Calculated properties

[r²SCAN on HSE06 geometries] monoclinic zirconia, Nb atom occupying a Zr lattice site neighboring interstitial F, charge -2, spin 1, about C1 symmetry, nucleus: Zr with 7 O at 2.08 to 2.25 Å, 3.51 Å from the atom with the most spin (remark: hardly checked against measurements for such a metal; the isotropic part is numerically unsure by about 3 MHz; the isotropic part lacks core polarization; in a test radical the isotropic part was over 25% off the all-electron value): isotropic component of the ⁹¹Zr hyperfine tensor = -3.10 MHz